Calculations on an ordered monolayer of the alcohol C4H10O (R-OH → RO* + H*, R = butyl, H* on a surface anion) on pristine m-HfO2(-111) (areal density 4.58 nm⁻², 2-molecule supercell) with rev-vdW-DF2 (remark: this kind of calculation missed its lab check; such changes were mostly too negative; protons moved, so the layer isn't quite the equation's product) yield a change in work function on coating (the step in the vacuum level, with no band bending) of -1.55 eV.

Calculations on an ordered monolayer of the alkyne C14H26 (R-C≡CH → RCC* + ½ H2, R = dodecyl) on bare Cu(100) (5.26 molecules per nm², 2 per cell) with optB88-vdW on rev-vdW-DF2 geometries (remark: this kind of calculation missed its lab check; such changes were mostly too negative; noisy by about 0.05 eV) yield a change in work function on coating of -1.93 eV.